DFT results

formula; symmetry; method; E_form [eV/atom]
monoclinic Ge1 N4 Si1 Zn2; Pm, monoclinic; GGA-PBEsol; -0.4
tetragonal Cu1 Ga2 Pt1; I-4m2, tetragonal; GGA-PBEsol; -0.4
TiNbCN; P4/mmm; r²SCAN; -1.3
triclinic Cl1 I3 Rb1 S1 Ta1; P1, triclinic; r²SCAN; -1.3